Calculated properties

According to PET-OMat-S (machine-learned potential), Al2B2N2SbAs [Cm] (same cell size and shape as Ga2B2N2SbAs) has a lowest optical phonon at the zone centre (negative if imaginary) of 108.1 cm⁻¹.

According to PBEsol, TiNbW2N4 [Pmm2] has a lowest optical phonon at the zone centre (negative if imaginary) of 112.4 cm⁻¹, an electron-phonon coupling constant λ of 0.529 and an electrons' mean free path at 300 K of 4.113 nm.

At the HSE06 level, PdB [I4/mmm] shows a lowest optical phonon at the zone centre (negative if imaginary) of 92.82 cm⁻¹.

At the MACE-MPA-0+D3(BJ) (machine-learned potential) level, Sb4Se3 [R-3m] (-2% uniaxial strain along [1-100]) shows a lowest optical phonon at the zone centre (negative if imaginary) of 41.09 cm⁻¹.

According to SevenNet-l3i5 (machine-learned potential), CaAg2SnTe4 [I-42m] has a lowest optical phonon at the zone centre (negative if imaginary) of 15.60 cm⁻¹.

At the r²SCAN+D3(BJ)-ATM level, KCaAt3 [P63/mmc] shows a lowest optical phonon at the zone centre (negative if imaginary) of -31.67 cm⁻¹, a mean electronic relative permittivity of 3.592, a long-wavelength refractive index (mean over directions) of 1.895 and a birefringence (extraordinary less ordinary index) of -0.010.

According to HSE06, BeZnGe2As4 [I-4] (-0.5% uniaxial strain along [110]) has a lowest optical phonon at the zone centre (negative if imaginary) of 90.41 cm⁻¹.

At the r2SCAN level, Al5As2Sb3 [I-4m2] shows a lowest optical phonon at the zone centre (negative if imaginary) of 57.61 cm⁻¹, a mean lattice thermal conductivity at 300 K of 38.98 W/(m K), a lattice thermal conductivity across the c axis at 300 K of 45.37 W/(m K) and a mean lattice thermal conductivity at 300 K with a single isotope of each element of 40.00 W/(m K).

At the r²SCAN+D3(BJ)-ATM level, K4AuHCl2 [P2/m] shows a lowest optical phonon at the zone centre (negative if imaginary) of 40.09 cm⁻¹, a mean electronic relative permittivity of 2.776 and a long-wavelength refractive index (mean over directions) of 1.666.

At the rVV10 level, MoSSe [P21/m] (same cell size and shape as SnSSe) shows a lowest optical phonon at the zone centre (negative if imaginary) of 78.81 cm⁻¹.

At the HSEsol level, LiGaSeS [I212121] shows a lowest optical phonon at the zone centre (negative if imaginary) of 88.85 cm⁻¹.

According to PBEsol, Y3RuNi2 [P4/mmm] has a lowest optical phonon at the zone centre (negative if imaginary) of 67.84 cm⁻¹.

At the SevenNet-0 (machine-learned potential) level, LuAuOS [Cmme] shows a lowest optical phonon at the zone centre (negative if imaginary) of 12.10 cm⁻¹.

According to PBEsol, Y2AgO2 [I4/mmm] has a lowest optical phonon at the zone centre (negative if imaginary) of 71.83 cm⁻¹.

According to HSE06, AgAlS2 [P3m1] (+1% biaxial strain parallel to (10-10), zero out-of-plane strain) has a lowest optical phonon at the zone centre (negative if imaginary) of 22.38 cm⁻¹.

According to r2SCAN, LuIn3GaN5 [R3m] has a lowest optical phonon at the zone centre (negative if imaginary) of 46.06 cm⁻¹.

According to HSE06, SnGeO4 [Pmmm] (ε_[100] = +1.5%, uniaxial) has a lowest optical phonon at the zone centre (negative if imaginary) of 95.06 cm⁻¹.

According to EAM (force field), FePtCu2 [P4mm] has a lowest optical phonon at the zone centre (negative if imaginary) of 99.95 cm⁻¹.

According to r2SCAN, RbLiGa2S4 [I-4] (+3% biaxial strain parallel to (100), zero out-of-plane strain) has a lowest optical phonon at the zone centre (negative if imaginary) of -71.69 cm⁻¹.

According to HSE06, B1 YN (ε_[001] = +3%, uniaxial) has a lowest optical phonon at the zone centre (negative if imaginary) of 42.38 cm⁻¹.

At the r2SCAN level, Mg4CdTe5 [R3m] shows a lowest optical phonon at the zone centre (negative if imaginary) of 24.18 cm⁻¹, a mean lattice thermal conductivity at 300 K of 7.565 W/(m K), a lattice thermal conductivity across the c axis at 300 K of 8.842 W/(m K) and a mean lattice thermal conductivity at 300 K with a single isotope of each element of 7.850 W/(m K).

At the PBEsol level, PtPd2 [Cmcm] (ε_[001] = -4.5%, uniaxial) shows a lowest optical phonon at the zone centre (negative if imaginary) of 91.94 cm⁻¹.

According to SevenNet-l3i5 (machine-learned potential), Hf2RuRh [Fm-3m] has a lowest optical phonon at the zone centre (negative if imaginary) of 62.36 cm⁻¹.

According to PBEsol, KCaAs [P4/nmm] has a lowest optical phonon at the zone centre (negative if imaginary) of 49.76 cm⁻¹, a mean electronic relative permittivity of 5.932 and a long-wavelength refractive index (mean over directions) of 2.436.

At the PBEsol level, Li2BaHfO4 [I-42m] (same cell size and shape as Li2BaTiO4) shows a lowest optical phonon at the zone centre (negative if imaginary) of 134.1 cm⁻¹.

According to r2SCAN, Ta4CuAu2 [Cmmm] has a lowest optical phonon at the zone centre (negative if imaginary) of 52.39 cm⁻¹.

According to PBEsol, Cs2SnBrI3 [Immm] has a lowest optical phonon at the zone centre (negative if imaginary) of 15.50 cm⁻¹.

According to r2SCAN, Ca2NbO4 [I4/mmm] has a lowest optical phonon at the zone centre (negative if imaginary) of -53.66 cm⁻¹.

At the PBEsol level, WPd2Ag [P4/mmm] (biaxially strained by +0.75% in the (001) plane) shows a lowest optical phonon at the zone centre (negative if imaginary) of 95.08 cm⁻¹.

At the HSE06 level, Ba4MgS5 [R-3m] shows a lowest optical phonon at the zone centre (negative if imaginary) of 43.80 cm⁻¹.

At the rVV10 level, NbOIBr2 [C2] shows a lowest optical phonon at the zone centre (negative if imaginary) of 34.80 cm⁻¹.

At the PET-OMat-S (machine-learned potential) level, Cs3Au2Br [Immm] (at 2 GPa) shows a lowest optical phonon at the zone centre (negative if imaginary) of 16.25 cm⁻¹.